Computed values

1. aqueous conversion of [Au(C3H3O4)(OH)(H2O)2]⁺ (square planar, singlet, ligand bound by 1 carboxyl O, protonated at carboxyl O) to [Au(C3H2O4)(H2O)2]⁺ (square planar, singlet, ligand bound by 2 carboxyl O), balanced by liquid water; ligand, in any protonation state: malonate: PBE0-D3(BJ)/SMD//B3LYP-D4 with no outer waters (remark: not checked against measurements) Gibbs energy change under standard-state conditions at 25 °C -3.8 kJ/mol
2. RuAl (Pm-3m), free-standing 1.05 nm thick (110) film, 5 atomic layers, with 7.9 Cl atoms/nm² adsorbed in an ordered layer on the top face: r2SCAN (remark: magnetic here, unlike the bulk, perhaps spuriously; functionals differ widely on its moments) density of states at the Fermi energy per conductor atom 0.847 states/(eV atom)
3. Fe(CO)₃⁻ formation by electron attachment to gas-phase FeI(CO)₃ with loss of a neutral iodine atom: ωB97M-V//ωB97X-D3(BJ) (remark: not checked against measurements; a ground state's spin is unsure) Eth (thermochemical, 0 K) 1.14 eV
4. gas-phase dissociative electron attachment e⁻ + BiMe3 → BiMe2⁻ + CH3: B2GP-PLYP-D3(BJ)//ωB97X-D3(BJ) (remark: not checked against measurements) Eth (thermochemical, 0 K) 1.26 eV
5. bare Ru(0001) versus amorphous HfO2 with 6.7 OH per nm², initial uptake of bis(2,4-dimethylpentadienyl)ruthenium with no inhibitor, precursor at 10 Pa: transition-state theory on r²SCAN+rVV10 (no better than guessing on published processes) (remark: this method missed its lab check on sticking probabilities; first steps on ideal surfaces, not a film's selectivity; one patch of a glass that a learned potential made; this approach missed its lab check on selectivity; uptake on HfO2 is rough; uptake on Ru(0001) may be too high) log10 of the uptake rate ratio of Ru(0001) to HfO₂ at 250 °C 6.3, log10 of the uptake rate ratio of Ru(0001) to HfO₂ at 350 °C 6.1
6. the product complex of the gas-phase ligand exchange Ir(acac)(CO)2 + AlH(CH3)2 → IrH(CO)2 + Al(acac)(CH3)2, singlet; acac: acetylacetonate: ωB97X-D3(BJ) molar entropy at 298 K and 1 bar referenced to the isolated reactants -180.3 J/(mol K), Hirshfeld partial charge summed over the first reactant's atoms 0.00 e
7. Na_W in a-W₂C, averaged over sites: PBEsol on r²SCAN geometries (remark: not checked against measurements; a learned potential made the glass; some hops end in hardly any well; only 2 sites gave a value; sites were chosen for an easy hop of the host's atom) migration energy for exchange with a neighbouring W vacancy 0.17 eV, vacancy-assisted diffusion activation energy measured from the W self-diffusion value (difference of migration barriers, less the binding to the vacancy) -0.51 eV
8. Al/Ta co-doped tetragonal ZrO₂ (P42/nmc) with 12.5% Al and 12.5% Ta on the cation sites, fully relaxed Zr₂₄Al₄Ta₄O₆₄ supercell, one special quasi-random structure: r²SCAN+rVV10 (remark: this method missed its lab check; the tetragonal cell is distorted, and is tetragonal only on average) energy relative to the polar o-phase (Pca2_1) -22.7 meV per formula unit
9. gaseous cyclo[C(CH2CH3)CH2CH2CHCHCH]: PBE0-D3(BJ) minimum C–H bond length 1.080 Å, max. C-H bond length 1.10 Å, shortest C-C distance 1.330 Å, max. C-C bond length 1.52 Å
10. tetragonal titanium aluminide (P4/mmm, #123), suspended (111)-oriented film, 0.46 nm in thickness,, 2 atomic layers thick, transport along [11̄0] at 300 K, indices refer to the four-atom unit cell: PBEsol on rescaled r²SCAN geometries (remark: not checked against measurements; a lower magnetic state may have been missed) ballistic conductance per unit width 4.60 G₀/nm, specific ballistic conductance Gb/A 0.776 ×10¹⁵ S/m², conductance per unit cross section relative to bulk in the ballistic limit 0.874, conductivity relative to bulk at the same constant relaxation time 0.709, percentage of ballistic conductance carried by majority-spin electrons 37 %
11. O vacancy at the 180° domain wall on (213̄0) in wurtzite ZnO, IDB* structure, kink-kink separation 2.5 cells, kink-mediated wall motion using the existing kinks, defect charge state q = 0, areal density 1/(89 Å²) on the wall: r²SCAN+rVV10 (remark: not checked against measurements) binding energy of the defect to the domain wall, positive for attraction 0.102 eV, abs(E_domain 1 − E_domain 2) of the defect 0.000 eV
12. the reaction MoO2Cl2* + AlH3* → AlH3Cl* + MoO2Cl* on Mo(110): harmonic transition-state theory on RPBE//rev-vdW-DF2 (remark: a bond is so stretched that an adsorbate may be little more than its pieces; only an estimate, as no saddle converged) log10 of the backward rate constant in site⁻¹ s⁻¹ at 300 °C and unit coverages -4.3